* wurtzite GaN (P63mc), S on N's site, charge +1, atom: Ga with 3 N at 1.91 Å and 1 S at 2.25 Å, 2.3 Å from the defect: r²SCAN ground-state Bader charge of Ga 1.55 e, change in Ga Bader charge relative to the perfect crystal -0.06 e
* monoclinic Ga2O3, carbon–fluorine complex (C_O–F_O), charge state +1, at the O site coordinated by 3 Ga at 1.84–1.94 Å: r²SCAN Bader effective charge of an individual Ga atom at a distance of 1.4 Å from the defect center 1.79 e, Bader effective charge of an individual Ga atom at a distance of 2.2 Å from the defect center 1.71 e, Bader effective charge of an individual O atom at a distance of 2.2 Å from the defect center -1.30 e, Bader effective charge of an individual O atom at a distance of 2.5 Å from the defect center -1.30 e, Bader effective charge of an individual Ga atom at a distance of 2.6 Å from the defect center 2.01 e, Bader effective charge of an individual O atom at a distance of 2.7 Å from the defect center -1.29 e
* InGaZnO4 (P2/m), lithium–tungsten complex (Li_Zn–W_In), Ga/Zn row ordering, q = +2, In site with 6 In–O bonds of 2.15–2.21 Å: r²SCAN Bader effective charge of an individual Ga atom at a distance of 4.6 Å from the defect center 1.94 e, Bader effective charge of an individual Ga atom at a distance of 4.9 Å from the defect center 1.90 e
* bare Si(100) in the p(2×2) buckled-dimer reconstruction, Ga atom (bonded to 3 C, and to Si of the surface) of intact adsorbed GaMe3, θ = 0.85 nm⁻²: r2SCAN on r2SCAN+rVV10 geometries (remark: at best metastable, as a reacted form is lower) ground-state Bader charge of Ga 1.15 e, Bader charge of Ga with the core hole (hole charge included) 1.32 e, increase in the adsorbate's Bader electron population with the core hole (an overestimate of the charge transfer) 0.37
* clean GaAs(110) surface, surface Ga atom (bonded to 3 As, and to N of the adsorbate; 0.1 Å below the adsorbate-free surface's top heavy atom) beside the adsorbed product of the step SiMe3(NMe2) → SiMe3* + NMe2*, θ = 0.74 nm⁻²: r2SCAN on r2SCAN+rVV10 geometries (remark: the product may have lower forms) ground-state Bader charge of Ga 1.01 e, Bader charge of Ga with the core hole (hole charge included) 1.02 e
* Ru (P6_3/mmc), gallium on a ruthenium site at a coherent twin boundary (CTB) on (10-11): r²SCAN Bader charge of Ga on the tighter site in the fault plane 0.40 e, first-neighbour distance of Ga at the tighter site in the fault plane 2.554 Å, net atomic charge of Ga from Bader analysis, far from the fault 0.43 e, shortest bond length of Ga in the bulk-like region away from the fault 2.672 Å, relaxation volume far from the fault 0.9 Å³
* Al (Fm-3m), (111) cleavage through a layer of substitutional Ga on Al sites, Ga coverage 3.63 atoms nm⁻² or 1 per 4 primitive 1×1 cells, no net cell charge, cleavage through a 2.30 Å interlayer gap, Ga on the relaxed free surface after separation: r²SCAN Bader charge on Ga -0.65 e, shortest gallium-aluminum distance 2.821 Å, z(Ga) − z(topmost host atom) 0.06 Å
* Ga dissolved interstitially in amorphous silicon nitride SiN:H with 20% H, charge: +1, configurational average over supercells: r²SCAN (remark: the glass is a bond-switching model) Bader charge of Ga at the transition state of migration 0.85 e, total magnetisation at the diffusion saddle point 0 Bohr magnetons, shortest interatomic distance to Ga at the migration transition state 1.81 Å, E_strain of the glass (transition state of migration) 3.00 eV
* extra Ga atom in OSG (SiCOH) with a CH3:Si ratio of 1:3, charge: +1, configurational average over supercells: r²SCAN (remark: the glass is a bond-switching model) Bader charge of Ga at the transition state of migration 0.86 e, total magnetisation at the diffusion saddle point 0 Bohr magnetons, shortest interatomic distance to Ga at the migration transition state 2.44 Å, E_strain of the glass (transition state of migration) 0.45 eV
* 1T-HfS2 monolayer, free-standing, with adjacent upper-face and lower-face S vacancies at minimum separation and one Ga atom, where the atom settles on the sheet: r2SCAN+rVV10 Bader charge of Ga 0.20 e, distance of closest approach between Ga and S atoms 2.68 Å, distance of closest approach between Ga and Hf atoms 3.16 Å
* (0001) face of beta-Si3N4 bearing 6.0 NH2 and 6.0 NH species per square nanometre, Ga atom (in C2H7GaN; bonded to N and C, and to 2 N of the surface) of the adsorbed product of the step N-GaEt2* + NH3 → N-GaEt(NH2)* + C2H6 (earlier: GaEt3 binds at N-H and loses Et as C2H6), θ = 0.67 nm⁻²: r2SCAN on r2SCAN+rVV10 geometries (remark: the product may have lower forms) ground-state Bader charge of Ga 1.55 e, Bader charge of Ga with the core hole (hole charge included) 1.85 e, increase in the adsorbate's Bader electron population with the core hole (an overestimate of the charge transfer) 0.36
* one gallium atom on a free-standing, defect-free hexagonal BN monolayer, where the atom settles on the sheet: r2SCAN+rVV10 Bader charge of Ga 0.06 e, site-projected moment of Ga (Hirshfeld scheme) 0.77 Bohr magnetons, net magnetic moment (spin) 1 Bohr magnetons, distance of closest approach between Ga and N atoms 2.72 Å, distance of closest approach between Ga and B atoms 3.03 Å
* wurtzite AlN, gallium–vacancy complex (Ga_Al–Vac_N), charge +1, atom: Ga with 3 N at 1.96 to 1.97 Å, part of the defect: r²SCAN (remark: the vacancy's electrons may be shared out unevenly) ground-state Bader charge of Ga 0.74 e
* interstitial Ga atom in amorphous hydrogenated silicon carbonitride, a-SiCN:H, containing 39 at.% H, defect charge 0, energetically preferred site of each cell, arithmetic mean over cells: r²SCAN (remark: the glass is a bond-switching model) Bader charge of Ga 0.84 e, net magnetic moment (spin) 1 Bohr magnetons
* Ga adatom on a free-standing 1H-MoS2 monolayer with two neighbouring V_S2 column vacancies, top and bottom S missing in each, where the atom settles on the sheet: r2SCAN+rVV10 Bader charge of Ga 0.47 e, site-projected moment of Ga (Hirshfeld scheme) 0.01 Bohr magnetons, net magnetic moment (spin) 1 Bohr magnetons, distance of closest approach between Ga and Mo atoms 3.03 Å
* rutile GeO2 (P42/mnm), Ga on Ge's site next to a vacancy of O, charge +1, atom: Ga with 5 O at 1.83 to 1.93 Å, part of the defect: r²SCAN ground-state Bader charge of Ga 1.99 e
* CuAu-I ordered In0.5Ga0.5As (P-4m2), hydrogen–hydrogen complex (H_i–H_i), In and Ga in alternate (001) planes (the real alloy is mostly random), charge 0, atom: Ga with 4 As at 2.46 to 2.48 Å, 5.1 Å from the defect: r²SCAN ground-state Bader charge of Ga 0.68 e, change in Ga Bader charge relative to the perfect crystal 0.00 e
* one gallium atom on a free-standing graphene sheet with a 21.8° tilt boundary of 5- and 7-membered carbon rings, where the atom settles on the sheet: r2SCAN+rVV10 Bader charge of Ga 0.60 e, distance of closest approach between Ga and C atoms 2.45 Å
* α-Al2O3 (0001) (hydroxylated, bridging OH: 15.3 nm⁻²), Ga atom (in C2H6Ga; bonded to 2 C, and to 2 O of the surface) of the adsorbed product of the step O-H* + GaMe3 → O-GaMe2* + CH4, θ = 0.73 nm⁻²: r2SCAN on r2SCAN+rVV10 geometries (remark: the product may have lower forms) ground-state Bader charge of Ga 1.52 e, Bader charge of Ga with the core hole (hole charge included) 1.83 e, increase in the adsorbate's Bader electron population with the core hole (an overestimate of the charge transfer) 0.27
* zinc-blende GaP, phosphorus vacancy defect (Vac_P), charge -1, atom: Ga with 4 P at 2.34 to 2.38 Å, 4.6 Å from the defect: r²SCAN (remark: the vacancy's electrons may be shared out unevenly) ground-state Bader charge of Ga 0.79 e, change in Ga Bader charge relative to the perfect crystal -0.01 e